Simulation summary

According to PBEsol, Ag6RbCsTe4 [C2/m, #12] ([001] axis strained uniaxially by -1.6%) (remark: doubtful: the result may have an error that comes from the set-up or the analysis) has a direction-averaged hole mass mh (harmonic mean) of 0.452 m_e.